DFT results

crystal  symmetry  system  method  remark  result  measured
zircon-type lutetium vanadate  I41/amd, #141  -  Boltzmann equation in r²SCAN  -  off-diagonal fraction κOD/κL at 300 K (BTE, r2SCAN) 5.01 %; κL,max/κL,min at 300 K (r2SCAN, BTE) 1.20; smallest principal value of the lattice thermal conductivity tensor at 300 K from the Boltzmann transport equation with r²SCAN 6.40 W/(m·K); r2SCAN BTE mode-averaged phonon linewidth normalized by frequency at 300 K 2.28 %; r2SCAN BTE lattice thermal conductivity at 300 K, averaged over x, y and z 6.84 W/(m·K); direction-averaged κL (r2SCAN, 300 K, 20 nm grains) 3.29 W/(m·K)  thermal conductivity = 7.5 W/(m K) (single crystal, along a, undoped, approximate literature average)
YbBr2 (ytterbium dibromide)  Pnnm, #58  -  r2SCAN  -  modulus of rigidity 12 GPa; modulus of elasticity in tension 31 GPa  -
Y6MgRh2  Immm  -  G₀W₀@r²SCAN  -  G0W0 electron lifetime at 2 eV 3.8 fs; G0W0 electron inelastic mean free path at 2 eV 0.5 nm; G0W0 electron inelastic mean free path at 5 eV 0.2 nm; quasihole lifetime at 2 eV from one-shot GW 4.5 fs; G0W0 hole inelastic mean free path at 2 eV 0.6 nm  -
HoPt4  Imma, #74  (105) face  r2SCAN  -  surface formation energy 1.74 J/m²  -
CsAlTiO4  Imm2, #44  (011) face  r2SCAN  -  surface formation energy 0.77 J/m²  -
CsK2Sc(PO4)2  P-3m1, #164  (0001) face  r2SCAN  -  E_vac − E_VBM 5.29 eV  -
ScTcSn4  I4/mcm, #140  -  r²SCAN, for the best-conducting or the mean polarisation  above a zero of ε1 at 0.38 eV that is too damped to count  lowest plasmon resonance energy (max-conductivity or avg. polarization) 15.39 eV  -
CuCd2GaTe4  I-4, #82  (101) face  r²SCAN+rVV10  may be polar  surface formation energy 0.60 J/m²  -
NiVTe2  P-3m1, #164  -  r²SCAN+rVV10  -  modulus of rigidity 32 GPa; modulus of elasticity in tension 82 GPa  -
Ge3Te4  Pna21, #33  -  HSEsol  -  computed smallest direct band-gap energy Eg,dir 0.69 eV; crystallographic density Dx 5.72 g/cm^3; formation energy ΔEcp relative to the most competing phases 60 meV per atom  -
La2GeH2  P-3m1  -  HSE06  -  computed energy band gap 0.11 eV  -
epsilon-Ti2N  P42/mnm  -  PBEsol  -  line resistivity at 8 nm linewidth and 300 K (square cross-section) 17.9 uOhm cm  -
SrCaCu(PO4)2  Cm  -  r²SCAN+U  -  total magnetic moment per atom 0.00 μ_B/atom  -
Hf2W3Re2  I4/mmm, #139  spin-orbit: if heavy  the Boltzmann equation for a metal (r²SCAN, scaled by Ziman's formula, with PBEsol's spin-orbit correction)  -  phonon-limited resistivity at 77 K from the Ziman formula (r2SCAN, including any spin-orbit correction) 1.84 uOhm cm  -
chalcopyrite copper aluminium ditelluride  -  -  DD-r²SCANH with spin-orbit coupling  -  computed energy band gap 2.17 eV  band gap = 2.06 eV
MgTiNi  P4/nmm, #129  -  anisotropic Eliashberg theory in r²SCAN  -  r2SCAN superconducting critical temperature from the anisotropic Eliashberg equations with any spin–orbit coupling (SOC) correction applied 2.4 K  -